According to r2SCAN with spin–orbit coupling, LuWO4Cl [P-1] has a SOC-induced valence-band spin splitting of 0.00 meV, a valence-band spin-splitting strength αv of 0.00 eV Å, a spin splitting of the conduction band of 0.00 meV and a k-linear conduction-band spin-splitting coefficient of 0.00 eV Å.

According to r2SCAN with spin–orbit coupling, K2GaAlSe4 [I-4] has a SOC-induced valence-band spin splitting of 9 meV, a valence-band spin-splitting strength αv of 0.17 eV Å and a spin splitting of the conduction band of 0.00 meV.

According to r2SCAN with spin–orbit coupling, YBr4 [C2/m] has a SOC-induced valence-band spin splitting of 0.00 meV, a valence-band spin-splitting strength αv of 0.00 eV Å, a spin splitting of the conduction band of 0.00 meV and a k-linear conduction-band spin-splitting coefficient of 0.00 eV Å.

According to r2SCAN with spin–orbit coupling, TlAgMoO5 [C2/c] has a SOC-induced valence-band spin splitting of 0.00 meV, a valence-band spin-splitting strength αv of 0.00 eV Å, a spin splitting of the conduction band of 0.00 meV and a k-linear conduction-band spin-splitting coefficient of 0.00 eV Å.

According to r2SCAN with spin–orbit coupling, CuGaSeS [Cc] has a SOC-induced valence-band spin splitting of 0.00 meV, a valence-band spin-splitting strength αv of 0.21 eV Å, a spin splitting of the conduction band of 0.00 meV and a k-linear conduction-band spin-splitting coefficient of 0.22 eV Å.

At the r2SCAN with spin–orbit coupling level, C13H15FN2O2 [C2/c] shows a SOC-induced valence-band spin splitting of 0.00 meV, a valence-band spin-splitting strength αv of 0.00 eV Å, a spin splitting of the conduction band of 0.00 meV and a k-linear conduction-band spin-splitting coefficient of 0.00 eV Å.

At the r2SCAN with spin–orbit coupling level, WMo3Se2S6 [P-6m2] shows a SOC-induced valence-band spin splitting of 430 meV and a spin splitting of the conduction band of 2 meV.

According to r2SCAN with spin–orbit coupling, Cs2SnGeI6 [Fm-3m] has a SOC-induced valence-band spin splitting of 0.00 meV, a valence-band spin-splitting strength αv of 0.00 eV Å, a split-off gap in the conduction band of 0.34 eV, a spin splitting of the conduction band of 0.00 meV and a k-linear conduction-band spin-splitting coefficient of 0.00 eV Å.

At the r2SCAN with spin–orbit coupling level, C13H11F6N4P [P21/m] shows a SOC-induced valence-band spin splitting of 0.00 meV, a valence-band spin-splitting strength αv of 0.00 eV Å, a spin splitting of the conduction band of 0.00 meV and a k-linear conduction-band spin-splitting coefficient of 0.00 eV Å.

At the r2SCAN with spin–orbit coupling level, Ba6PtTi5O18 [P3m1] shows a SOC-induced valence-band spin splitting of 0.00 meV, a spin splitting of the conduction band of 10 meV and a k-linear conduction-band spin-splitting coefficient of 0.12 eV Å.

According to r2SCAN with spin–orbit coupling, K2TiS3 [C2/c] has a SOC-induced valence-band spin splitting of 0.00 meV, a valence-band spin-splitting strength αv of 0.00 eV Å, a spin splitting of the conduction band of 0.00 meV and a k-linear conduction-band spin-splitting coefficient of 0.00 eV Å.

According to r2SCAN with spin–orbit coupling, Ba2PbO3 [P-1] has a SOC-induced valence-band spin splitting of 0.00 meV, a valence-band spin-splitting strength αv of 0.00 eV Å, a spin splitting of the conduction band of 0.00 meV and a k-linear conduction-band spin-splitting coefficient of 0.00 eV Å.

At the r2SCAN with spin–orbit coupling level, Ba2Cu2O3 [C2/m] shows a SOC-induced valence-band spin splitting of 0.00 meV, a valence-band spin-splitting strength αv of 0.00 eV Å, a spin splitting of the conduction band of 0.00 meV and a k-linear conduction-band spin-splitting coefficient of 0.00 eV Å.

According to r2SCAN with spin–orbit coupling, NH4NaPO3F·H2O [Pc] has a SOC-induced valence-band spin splitting of 0.00 meV and a spin splitting of the conduction band of 0.00 meV.

At the r2SCAN with spin–orbit coupling level, K3SbSe3 [P213] shows a SOC-induced valence-band spin splitting of 30 meV, a valence-band spin-splitting strength αv of 0.27 eV Å, a spin splitting of the conduction band of 6 meV and a k-linear conduction-band spin-splitting coefficient of 0.11 eV Å.

At the r2SCAN with spin–orbit coupling level, C10H10Cl2N2O4 [P21/c] shows a SOC-induced valence-band spin splitting of 0.00 meV, a valence-band spin-splitting strength αv of 0.00 eV Å, a spin splitting of the conduction band of 0.00 meV and a k-linear conduction-band spin-splitting coefficient of 0.00 eV Å.